At the transition-state theory with Eckart tunneling on r2SCAN-D4//ωB97X-D3(BJ) level, the gas-phase ligand exchange Ga(C2H5)3 + GeH4 → GaH(C2H5)2 + GeH3CH2CH3 (remark: not checked against measurements) shows a log10 of the bimolecular rate constant in cm³/(molecule·s) at 100 °C (high-pressure limit) of -30.7, a log10 of the bimolecular rate constant in cm³/(molecule·s) at 200 °C (high-pressure limit) of -27.2, a log10 of the bimolecular rate constant in cm³/(molecule·s) at 300 °C (high-pressure limit) of -24.9 and a log10 of the bimolecular rate constant in cm³/(molecule·s) at 400 °C (high-pressure limit) of -23.2.
According to transition-state theory with Eckart tunneling on r2SCAN-D4//ωB97X-D3(BJ), the gas-phase protolysis GeCl4 + HN(CH3)2 → GeCl3N(CH3)2 + HCl (remark: the same calculation in ωB97M-V missed its lab check on rates) has a log10 of the bimolecular rate constant in cm³/(molecule·s) at 100 °C (high-pressure limit) of -17.4, a log10 of the bimolecular rate constant in cm³/(molecule·s) at 200 °C (high-pressure limit) of -16.8, a log10 of the bimolecular rate constant in cm³/(molecule·s) at 300 °C (high-pressure limit) of -16.4 and a log10 of the bimolecular rate constant in cm³/(molecule·s) at 400 °C (high-pressure limit) of -16.2.
According to transition-state theory with Eckart tunneling on r2SCAN-D4//ωB97X-D3(BJ) (ωB97X-V for some structures), the gas-phase reaction Ni(acac)2 + HCOOH → Ni(HCOO)(acac) + Hacac (Hacac: acetylacetone (enol), acac: acetylacetonate) (remark: the same calculation in ωB97M-V missed its lab check on rates; a ground state's spin is unsure; overstated, as the saddle lies below the reactants; another path may be far faster) has a log10 of the bimolecular rate constant in cm³/(molecule·s) at 100 °C (high-pressure limit) of -15.0, a log10 of the bimolecular rate constant in cm³/(molecule·s) at 200 °C (high-pressure limit) of -15.0, a log10 of the bimolecular rate constant in cm³/(molecule·s) at 300 °C (high-pressure limit) of -15.0 and a log10 of the bimolecular rate constant in cm³/(molecule·s) at 400 °C (high-pressure limit) of -14.9.
According to transition-state theory with Eckart tunneling on CCSD(T)//ωB97X-D3(BJ), SnH2Cl2 + H2 → SnH3Cl + HCl (gas-phase protonolysis) (remark: the same calculation in ωB97M-V missed its lab check on rates; its basis overbinds saddles with such heavy atoms, so the barrier is probably too low) has a log10 of the bimolecular rate constant in cm³/(molecule·s) at 100 °C (high-pressure limit) of -37.1, a log10 of the bimolecular rate constant in cm³/(molecule·s) at 200 °C (high-pressure limit) of -31.7, a log10 of the bimolecular rate constant in cm³/(molecule·s) at 300 °C (high-pressure limit) of -28.2 and a log10 of the bimolecular rate constant in cm³/(molecule·s) at 400 °C (high-pressure limit) of -25.8.